When the NiMo<sub>2</sub>(101) surface (space group I4/mcm, No. 140) (film thickness 3.7 Å) is calculated with DFT-PBEsol, the vacuum work function is 4.56 eV.
We ran hybrid DFT (HSE06) on a thin (010)-oriented layer of Mo<sub>2</sub>WNb<sub>3</sub> (film thickness ca. 8 Å, Miller indices {100} in the underlying tetragonal lattice, Ta substitution at the outermost Mo positions) and found that its vacuum work function is 3.75 eV.
When the Cu<sub>2</sub>NiSr(11-20) surface (space group R-3m, No. 166) (film thickness 6.2 Å) is calculated with DFT (r2SCAN), the vacuum work function is 3.52 eV.
We ran DFT (LDA) on a (100) film of YNi2Zn4 (about 10 Å thick (on the ordered crystal's own axes), with Ag for the outermost Zn) and found that its vacuum work function is 4.52 eV.
We ran HISS on the FeMnCaSi<sub>2</sub>(100) surface (space group I-4m2, No. 119) (film thickness 3.8 Å) (remark: doubtful) and found that its vacuum work function is 3.45 eV.
We ran r2SCAN+rVV10 on the Cu<sub>2</sub>Ni(0001) surface (space group P-3m1, No. 164) (film thickness 12.2 Å) (remark: doubtful) and found that its vacuum work function is 5.04 eV.
We ran DFT (r2SCAN) on the RuWTaTi(110) surface (space group P4mm, No. 99) (film thickness 13.3 Å) and found that its vacuum work function is 4.58 eV.
We ran DFT (r2SCAN) on the PdPt<sub>2</sub>Te<sub>6</sub>(11-20) surface (space group P-31m, No. 162) (film thickness 10.5 Å) (remark: doubtful: the cell, or its vacuum, may be too small for this result) and found that its vacuum work function is 5.01 eV.
We ran hybrid DFT (HSE06) on the AlCu<sub>2</sub>Hf(10-10) surface (space group P6<sub>3</sub>/mmc, No. 194) (film thickness 3.6 Å) and found that its vacuum work function is 3.56 eV.
We ran DFT-PBEsol on a (10-10) film of Sc2Co3Al (about 9 Å thick (on the ordered crystal's own axes), with Ir for the outermost Co) and found that its vacuum work function is 3.82 eV.
We ran optB86b-vdW on the (110) surface of Zr2NbIn (space group P4/mmm) (12.4 Å film) and found that its vacuum work function is 4.38 eV.
When a sheet of VSn2S5Se (space group Cm) (2 layers) is calculated with vdW-DF (remark: doubtful), the vacuum work function is 6.13 eV.
When the (110) surface of ScAuAg (space group I4mm) (5.0 Å film) is calculated with hybrid DFT (HSE06), the vacuum work function is 3.76 eV.
When the AgRhMg<sub>6</sub>(100) surface (space group I4/mmm, No. 139) (film thickness 9.1 Å) is calculated with rev-vdW-DF2, the vacuum work function is 4.10 eV.
We ran hybrid DFT (HSE06) on the In<sub>3</sub>Pt<sub>2</sub>RhMg<sub>3</sub>(10-10) surface (space group P-62m, No. 189) (film thickness 20.0 Å) and found that its vacuum work function is 4.12 eV.
We ran DFT-PBEsol on the (010) surface of LaPd2Sn2 (space group C2/m) (13.6 Å film) and found that its vacuum work function is 4.06 eV.